Simulation summary

1. GaPd2Te2 in P6_3/mmc: the learned potential PET-MAD, at its own relaxed structure and not DFT's atomic volume predicted by a machine-learning interatomic potential 21.68 Å³ per atom, formation energy calculated with a machine-learned force field (MLFF) -0.374 eV atom⁻¹, energy above competing phases from a machine-learned potential 106 meV atom⁻¹
2. Ba2F2O2Pt in I4/mmm: the learned potential PET-MAD, at its own relaxed structure and not DFT's atomic volume predicted by a machine-learning interatomic potential 17.49 Å³ per atom, formation energy calculated with a machine-learned force field (MLFF) -2.691 eV atom⁻¹, energy above competing phases from a machine-learned potential 196 meV atom⁻¹